HSE06 ΔSCF on r2SCAN+rVV10 geometries predicts that a surface Zn atom (bonded to 3 O, and to Cl of the adsorbate; 1.8 Å below the adsorbate-free surface's top heavy atom) beside intact adsorbed SiH2Cl2 on pristine surface of amorphous InGaZnO₄ (surface coverage 0.86 nm⁻²) (remark: its lab check passed, but had no case like this; one small patch, and a learned potential made the glass; at best metastable, as a reacted form is lower) has a Zn 2p3/2 chemical shift referenced to the substrate's own Zn 2p3/2 line of 0.71 eV.